According to RPBE on r2SCAN geometries, the recoil ejection of Hf from the surface of reconstructed bare monoclinic HfO2(001) with O then replaced by S at 8.5 per nm² (Hf given momentum along the outward surface normal, 2 Hf-O and 4 Hf-S bonds to the rest of the surface, Δz = 1.38 Å below the highest atom, 1.06 nm² cell, 0 K) (remark: not checked against measurements) has an energy required to fully detach neutral Hf without re-optimisation of any atomic positions of 16.14 eV.